1. CrSeBr [C2/m, No. 12]: HSE06 magnetization M 1.00 μ_B/atom
2. FePd2Ni [P4/mmm, No. 123], +2% biaxial strain in the (001) plane: r²SCAN magnetization M 1.21 μ_B/atom
3. AlFe2Ti [P4/mmm, No. 123], -2.25% biaxial strain in the (100) plane, other dimensions held: r²SCAN magnetization M 0.15 μ_B/atom; vs lab value: unstrained AlFe2Ti (phase not stated): saturation moment per atom 0.0275 μB (4.2 K)
4. CrV2CN2 [Fmmm]: HSE06 magnetization M 0.16 μ_B/atom